Calculated properties

NbAlW10 (P-1, no. 2) / DFT-LDA / mean density of states in a window of roughly ±0.4 eV centred on E_F 0.540 states/eV per atom
AgSn2Bi3 (Cc, no. 9) / optB88-vdW / mean density of states in a window of roughly ±0.4 eV centred on E_F 0.238 states/eV per atom